HfTaSi (hafnium tantalum silicide) in Fmmm, (1 1 0) surface plane, 8.9 Å slab / MACE-MPA-0 (machine-learned potential) / surface energy 2.04 J/m²
Co in Fm-3m, (111) surface, 16.1 Å film / PET-OMat-S (machine-learned potential) / surface energy 2.06 J/m²; vs experiment: Co (Fm-3m): mean surface energy 2.282 J/m² (high temperature, near melting point)
Hg4S2SeTe in Cm, (010) surface, 8.6 Å film / PBEsol / surface energy 0.15 J/m²
TiGaSb in Fdd2, (100) surface, 5.3 Å film / PBEsol / surface energy 0.90 J/m²
intermetallic Pt3Ni4(1 0 0) in C2/m, 5.3 Å slab / r2SCAN (remark: doubtful: it includes the strain energy of another functional's geometry) / surface energy 2.27 J/m²
Ti2AlAs (titanium aluminum arsenide) in Imm2, (1 0 0) surface plane, 3.4 Å slab / MACE-MPA-0 (machine-learned potential) / surface energy 1.26 J/m²
ZrMoN2 in P-6m2, (11-20) surface, 8.8 Å film / PBEsol / surface energy 2.30 J/m²
CuPt-ordered Ga0.5Al0.5As(11-20), 16.0 Å slab / PBE (remark: doubtful: it includes the strain energy of another functional's geometry) / surface energy 0.68 J/m²
Ni2GaSb (nickel gallium antimonide) in Pmn2_1, (1 0 0) surface plane, 5.4 Å slab / SevenNet-0 (machine-learned potential) / surface energy 0.99 J/m²
rock-salt ZnO(0 0 1) in Fm-3m, 4.3 Å slab / PBE (remark: doubtful: it includes the strain energy of another functional's geometry) / surface energy 0.51 J/m²
HfZr2N3 (hafnium zirconium nitride) in I4/mmm, (0 0 1) surface plane, 13.7 Å slab / rev-vdW-DF2 / surface energy 1.93 J/m²
zinc-blende CdS in F-43m, (110) surface, 10.4 Å film / PET-OMat-S (machine-learned potential) / surface energy 0.36 J/m²
SrSnS3 (strontium tin sulfide) in Pnma, (0 1 0) surface plane, 7.7 Å slab / PET-OMAD-S+D3(BJ) (machine-learned potential) / surface energy 0.93 J/m²
D022 TiAl3(1 0 0) in I4/mmm, 3.8 Å slab / PBEsol / surface energy 1.94 J/m²
TiMoN2 in P-6m2, (11-20) surface, 8.5 Å film / LDA (remark: doubtful: it includes the strain energy of another functional's geometry) / surface energy 3.24 J/m²
NbP (niobium phosphide) in I4_1md, (1 1 0) surface plane, 5.9 Å slab / rev-vdW-DF2 (remark: doubtful: it includes the strain energy of another functional's geometry) / surface energy 2.44 J/m²
ordered Sn0.5Ge0.5O2(0 1 0) in Cmmm, 9.8 Å slab / PBE+D3(BJ) (remark: doubtful: it includes the strain energy of another functional's geometry) / surface energy 1.34 J/m²
MnCoPd2 in Pmmm, (110) surface, 6.7 Å film / revPBE (remark: doubtful: it includes the strain energy of another functional's geometry) / surface energy 1.27 J/m²
brookite (TiO2), (0 1 0) surface plane, 13.9 Å slab / PBE / surface energy 0.82 J/m²; vs experiment: TiO2 (brookite, Pbca): mean surface energy 1 J/m² (calorimetry)
stishovite (SiO2) in P4_2/mnm, (1 0 0) surface plane, 6.4 Å slab / PBE / surface energy 0.95 J/m²; vs experiment: SiO2 (amorphous): mean surface energy 0.259 J/m² (296 K, surface in air, HF solution calorimetry)
intermetallic Ti3CuAl2(0 0 1) in P2/m, 13.6 Å slab / PBE / surface energy 1.74 J/m²
RhCo in R-3m, (10-10) surface, 4.6 Å film / PBE / surface energy 2.19 J/m²
CoNi2Si6 (cobalt nickel silicide) in Immm, (0 0 1) surface plane, 22.9 Å slab / PET-OMat-S (machine-learned potential) / surface energy 1.32 J/m²
intermetallic CoCu2(1 1 1) in Fm-3m, 6.4 Å slab / MACE-MPA-0 (machine-learned potential) (remark: doubtful: the cells may differ in a second way, such as a distortion that only some of them made, so their differences needn't come from the stated change) / surface energy 0.82 J/m²
Pt2NiCuAl5 in P3m1, (11-20) surface, 4.0 Å film / PBEsol / surface energy 1.45 J/m²
ordered Hf0.2Zr0.4Ti0.4N(1 1 0) in I4/mmm, 4.5 Å slab / PBE / surface energy 1.35 J/m²
Nb4CoSi (niobium cobalt silicide) in P4/mcc, (1 0 1) surface plane, 7.7 Å slab / PET-OMAD-S (machine-learned potential) / surface energy 2.43 J/m²
Al6As5P(0 1 0) in Cm, 12.1 Å slab / PET-OMat-S (machine-learned potential) / surface energy 0.71 J/m²
Ge2N2O(1 1 0) in Cmc2_1, 9.8 Å slab / MACE-MPA-0 (machine-learned potential) / surface energy 1.22 J/m²
Ni2InBi in Pmn21, (100) surface, 6.0 Å film / r2SCAN (remark: doubtful: it includes the strain energy of another functional's geometry) / surface energy 0.95 J/m²
Ge3SSeTe in Cm, (010) surface, 6.0 Å film / rev-vdW-DF2 (remark: doubtful: it includes the strain energy of another functional's geometry) / surface energy 0.48 J/m²
wurtzite CdTe in P63mc, (10-10) surface, 11.9 Å film / PW91 (remark: doubtful: it includes the strain energy of another functional's geometry) / surface energy 0.19 J/m²